Calculated properties

Crystal & Case & Theory & Remark & Result \\
\hline
amorphous SiO2 of low density & reaction Si-O + HF → Si-F + H-O of one molecule with one Si-O bond, at one 1.62 Å bond picked as typical, with the attacked Si bonded to 4 O, and the leaving O to 2 Si at an angle of 125° to the bond & r²SCAN on r²SCAN+rVV10 geometries & the same calculation in r2SCAN+rVV10 missed its lab check on reaction energies; the glass is a bond-switching model; the attacked bond doesn't fully break & reaction energy relative to the gas-phase molecule and the pristine glass (negative = exothermic) 0.70 eV \\
am-InGaZnO4 with a surface OH concentration of 6.9 per nm² & surface Zn atom (bonded to 4 O; 2.6 Å below the adsorbate-free surface's top heavy atom) beside intact adsorbed ZrCl4, coverage 0.86 × 10¹⁴ cm⁻² & r²SCAN ΔSCF on r²SCAN+rVV10 geometries & its lab check passed, but had no case like this; one small patch, and a learned potential made the glass; the surface is metastable, as it has a lower form; its calibration, in a metal, may not carry over; a bond of the surface opens & binding energy Eb of the zinc 2p3/2 level with respect to the vacuum level of the surface without adsorbates (calibrated to one measured line) 1025.71 eV \\